Computed values

Crystal & Symmetry & System & Functional & Remark & Result \\
\hline
Si(100)-(2×1), with one F on each dimer atom & - & etch step (*Si)2(*SiF)Si• + CCl4(g) → (*Si)2(*SiF)SiCl + CCl3(g) (the dangling bond taking Cl from CCl4), 1.18 nm² cell & HSE06-D3(BJ)//r2SCAN+rVV10 & this method missed its lab check on barriers; no saddle was found; semilocal DFT tends to lower or remove radicals' barriers; the barrier from the intact adsorbed state is unknown & overall barrier (largest rise from any state to a later one, desorption included) 0.24 eV \\
amorphous InGaZnO$_4$ & - & In atom (bonded to 6 O; 3.94 Å from the defect) at an O vacancy holding one H (charge -1; as H on metal; the missing O was bonded to 1 In, 1 Ga and 1 Zn; nearest metals Ga at 1.8 Å, Zn at 2.1 Å, In at 2.6 Å, Zn at 2.7 Å and Zn at 3.3 Å) & HSE06 on r2SCAN geometries & such values missed their lab check, which had only other elements; a learned potential made the glass; it may ionize in a larger cell; metals trap two of the electrons, and in HSE06 such forms are almost never as stable as charge +1; includes a lasting rearrangement of the glass; the sign means little, as η is near 1 & quadrupole coupling C_Q of ¹¹⁵In -224 MHz \\
cubic NiAl & Pm$\bar{3}$m, No. 221 & Cu$_{Al}$ & PBEsol + defect scattering theory & not checked against measurements & residual resistivity in the dilute limit 1.43 μΩ cm per at.% \\
amorphous SiO$_2$ with a surface OH concentration of 4.1 × 10¹⁴ cm⁻² & - & etch step (*O)3Si(OH) + H2O(g) + H2O(g) → (*O)2Si(OH)2 + *OH + H2O(g) (H2O breaking the Si-O back bond, with a second H2O as the proton's relay), at the Si that starts bonded to O at 1.60, O at 1.63, O at 1.64 and O at 1.64 Å, whose 1.64 Å bond breaks, 1.45 nm² cell & HSE06-D3(BJ)//r2SCAN+rVV10 with a ωB97M-V cluster correction & not checked against measurements; a better way to the gas may need less; one patch of a glass that a learned potential made; one site of one small amorphous model; the surface is metastable, as it has a lower form & desorption energy of the gaseous product 0.36 eV \\
a single Ir adatom on one layer of pseudomorphic Ir on Ru(0001) & - & - & RPBE & not checked against measurements; the added element's arrangement is assumed & hopping diffusion barrier in the easiest direction 0.354 eV \\
amorphous indium gallium zinc oxide with an atomic ratio of In:Ga:Zn = 1:4:1 & - & O atom (bonded to 2 In and 1 Zn; to 2 In, 1 Ga and 1 Zn without the defect; 3.10 Å from the defect) at interstitial H (charge -1; as a hydroxyl; nearest metals Ga at 2.4 Å, Ga at 2.4 Å, Ga at 2.5 Å, In at 2.7 Å and In at 2.9 Å) & HSE06 on r2SCAN geometries & such values missed their lab check; a learned potential made the glass; metals trap two of the electrons, and in HSE06 such forms are almost never as stable as charge +1; includes a lasting rearrangement of the glass & quadrupole coupling C_Q of ¹⁷O 5.06 MHz \\
the transition state of the gas-phase reaction WCl5 + Si(NH2)4 → W(NHSi(NH2)3)Cl4 + HCl & - & doublet path, step 1 of 2; second reactant: a molecular model of an amino group; surface modeled: silicon nitride & ωB97X-V & another of the model's groups binds in the highest saddle, which may lie too low & W-Cl distance (bond that the reaction breaks) 3.88 Å; W-Cl Mayer bond order (bond that the reaction breaks) 0.09; H-N distance (bond that the reaction breaks) 1.05 Å; H-N Mayer bond order (bond that the reaction breaks) 0.80; W-N distance (bond that the reaction forms) 2.26 Å; W-N Mayer bond order (bond that the reaction forms) 0.57 \\
uncovered (111) face of copper & - & Cl atom (bonded to 3 Cu of the surface) of reacted POCl3 (split into Cl2OP (on Cu) and Cl (on Cu)), coverage 1.14 per nm² & RPBE ΔSCF on r2SCAN+rVV10 geometries & its lab check passed, but had no case like this; other products may be lower & core-level Cl 2p3/2 binding energy (from the Fermi level, calibrated to one measured line) 198.37 eV \\
BBB_ads → B2_ads + B_ads on silicon-terminated CoSi$_2$(111) & - & - & rev-vdW-DF2 & this method missed its lab check; a pose that displaces a surface atom is lower; the saddle has no imaginary mode on a rigid slab; the surface itself rearranges; a lower path, on which other bonds change too, may exist & activation barrier from the adsorbed reactant 0.81 eV \\
beta-Si3N4 & P63/m & Si on N's site next to a vacancy of N, on the N site with 3 Si neighbours at a mean 1.74 Å and the N site with 3 Si neighbours at a mean 1.74 Å, net spin 0 μB at charge -2 and 1 μB at charge -3 & r2SCAN & such energies were too low in their lab check & vertical photoionization energy (electron release from charge -3) 1.04 eV; vertical emission energy if radiative (hole capture at charge -3) 3.95 eV \\
polar orthorhombic (Pca21) HfO2 with Sc on 12.5% of the cation sites and compensating vacancies on 3.12% of the O sites & - & (111) film at -2% biaxial strain, one quasi-random Hf28Sc4O62 cell & r2SCAN+rVV10 & - & volume per cation site 32.47 Å³; mean polar displacement of the anions from their fluorite sites 0.237 Å; mean in-plane stress (positive if tensile) -6.7 GPa \\
otherwise H-covered InN(0001)-2×2 with N adatoms & - & reaction NH2* + H* → NH3(g) (recombinative desorption) at an adatom and the nearest rest atom (N-H and In-NH2), 1.30 nm² cell & r2SCAN+rVV10 & not checked against measurements; a structure isn't fully relaxed & reaction energy (to the separated products) 2.80 eV; desorption energy of the gaseous product 1.17 eV \\
cubic Ir & Fm$\bar{3}$m, No. 225 & freestanding 3.08 nm (100) film, 16 atomic layers & r2SCAN & - & density of states at the Fermi level 0.892 states/(eV atom) \\
a 3-atom Ir cluster on bare RuO2(110) & - & lowest form found, unreacted with the surface & PBEsol & the same calculation in r2SCAN+rVV10 missed its lab check; the slab's magnetism may be an artefact & energy per atom relative to the bulk metal 2.50 eV; binding energy per atom against free atoms (positive if bound) 5.87 eV \\
CH$_2$NH$_2$/δ-Ni$_2$Si(100) (Ni-terminated, axes b < a < c) & - & - & rev-vdW-DF2 & this method missed its lab check & formation energy (against CH4(g), NH3(g) and H2(g)) 0.43 eV \\
HfO2 & Pca21 & Mn migration by the interstitial mechanism, path: the lowest for long-range travel along one line, charge 0 & PBEsol & a change of spin could lower the barrier; a rival form or path lies close; the supercell may bias an open shell's anisotropy; not checked against measurements & slope of the migration barrier with tensile biaxial strain in the (001) plane -121 meV/%; slope of the migration barrier with tensile strain under uniaxial stress along [100] -41 meV/% \\
bare α-Al2O3(0001) & - & ordered monolayer of the carboxylic acid C13H23F3O2 (R-COOH → RCOO* + H*, R = 12,12,12-trifluorododecyl, H* on a surface anion) & optB88-vdW on rev-vdW-DF2 geometries & not checked against measurements; a small difference, which magnifies errors & reaction energy per added molecule (on going from 2.56 to 3.41 per nm², negative if favourable) -4.5 eV \\
third transition state of the Si-O bond rupture mechanism in the wet etching of SiO$_2$ by aqueous H$_2$F$_3$⁻ (cluster model Si(OSiH$_3$)$_2$(OH)-OSiH$_3$) & - & 3 further explicit waters, etchant at 1 mol/L, associative path; at this point: Si-O breaks & B3LYP-D4/C-PCM & - & Si-O distance (bond to the leaving group) 2.163 Å; magnitude of the imaginary frequency 78 cm-1 \\
cubic Rh & Fm$\bar{3}$m, No. 225 & F$_{i}$, most stable site, F next to 4 Rh & r2SCAN & - & vibrational energy ħω of F in the fixed host (lowest of three modes) 57 meV; vibrational energy ħω of F in the fixed host (middle of three modes) 57 meV; vibrational energy ħω of F in the fixed host (highest of three modes) 57 meV \\
the reaction CH3N(CH2)NH2* → CH3NCH2* + NH2* on Mo(110) & - & - & harmonic transition-state theory on rev-vdW-DF2 & this method missed its lab check on barriers & log10 of the forward rate constant in s⁻¹ (200 °C) 10.4; log10 of the forward rate constant in s⁻¹ (300 °C) 10.9; log10 of the forward rate constant in s⁻¹ (400 °C) 11.3; log10 of the backward rate constant in s⁻¹ (300 °C, per site at unit coverages) -10.8 \\
ZnCl on the (110) surface of tungsten & - & - & r2SCAN+rVV10//rev-vdW-DF2 & the same calculation in rev-vdW-DF2 missed its lab check & formation energy (against Zn(s), HCl(g) and H2(g)) -1.90 eV \\
SiHF3 adsorbed on Si-terminated C49-TiSi2(021) (axes a < c < b) & - & - & detailed balance with unit sticking on rev-vdW-DF2 & this method missed its lab check on binding energies & log10 of the desorption rate constant in s⁻¹ (200 °C) 13.4; log10 of the desorption rate constant in s⁻¹ (300 °C) 13.6; log10 of the desorption rate constant in s⁻¹ (400 °C) 13.7 \\
SiH$_3$OH adsorbate on Mo$_3$Si(110), Si-terminated & - & - & detailed balance with unit sticking on r2SCAN+rVV10//rev-vdW-DF2 & the same calculation in rev-vdW-DF2 missed its lab check on binding energies & log10 of the desorption rate constant in s⁻¹ (200 °C) -0.2; log10 of the desorption rate constant in s⁻¹ (300 °C) 2.8; log10 of the desorption rate constant in s⁻¹ (400 °C) 5.0 \\
interstitial H near the pseudomorphic Al$_{0.25}$Ga$_{0.75}$N/GaN(0001) interface & - & 5.0 Å into the Al0.25Ga0.75N from interface 1, the Ga face, (0001), of GaN against Al0.25Ga0.75N, bonded to 1 N at charge +1, bonded to 1 Al + 2 Ga at charge -1 & HSE06 & one site in one model & net spin moment (charge state 0) 1 μB; intrinsic atomic orbital (IAO) charge of the H atom (charge state 0) 0.04 e; largest Hirshfeld spin of one atom, on H (charge state 0) 0.35 μB \\